crystal  case  functional  remark  initial-state O 1s binding-energy shift (relative to its element's mean in the defect-free film) [eV]  initial-state O 1s binding-energy shift (relative to the same atom without the defect) [eV]
InGaZnO$_4$ in the amorphous phase  O atom (bonded to 2 In and 1 Ga; 3.65 Å from the defect) at interstitial H (charge +1; as a hydroxyl; nearest metals Ga at 2.5 Å, In at 2.6 Å, In at 2.8 Å, Zn at 2.8 Å and Ga at 2.8 Å)  DFT (r2SCAN)  not checked against measurements; a learned potential made the glass; without the cell's charged background, about 0.2 eV higher per unit of positive charge; with the core hole its sign may differ  0.10  0.17